First-principles data

glassy InGaZnO4, O atom (neighbours Ga at 1.91 Å (which has 5 O), Zn at 2.11 Å (4 O), In at 2.12 Å (6 O), In at 2.44 Å (6 O)), no defects, quench #7, broadening = 1 eV, energy calibrated to expt. ZnO peak by r2SCAN with a full core hole (remark: such values missed their lab check; a learned potential made the glass) -> E_onset (O K-edge, σ = 0.25 Mb) 531.88 eV, O K-edge XAS intensity-weighted average energy (IWAE, 528–548 eV) 538.10 eV, location of the 1st of 3 maxima in the O K-edge absorption cross-section 534.7 eV, energy of the 2nd of 3 peaks in the O K-edge XANES 536.7 eV, E_peak (O K-edge absorption, peak 3 of 3) 545.1 eV